Simulation summary

one-shot HSE06 on r²SCAN+rVV10 orbitals and geometries predicts that a slab model of the orthorhombic Pca21 ZrO2 (111) surface (free-standing, 6 cation layers) (c polar, 92 Å² 1×2 cell, 2 × (OH⁻ on the P+ surface, H⁺ on the P− surface), 2 Y replacing Zr in the outermost cation layer at P+, 1 oxygen vacancy per cell) (remark: the same calculation in r2SCAN+rVV10 missed its lab check) has a segregation energy ΔE_seg (zero for Y at the film centre, negative = more stable) of -1.548 eV per Y.
LDA on r²SCAN+rVV10 geometries predicts that a free-standing (101) film of 6 cation layers cut from tetragonal (P42/nmc) Hf0.5Zr0.5O2 (indexed on a 3.6 × 3.6 × 5.2 Å cell, Hf and Zr in alternate planes, bare, doped with 1 Y for Hf and 1 interstitial H per 45 Å² cell, dopants in the second cation layer) (remark: the same calculation in r2SCAN+rVV10 missed its lab check; the doped film is only metastable; the doped film is only metastable with the dopants in the middle) has a segregation energy ΔE_seg (zero for Y at the film centre, negative = more stable) of -0.515 eV per Y.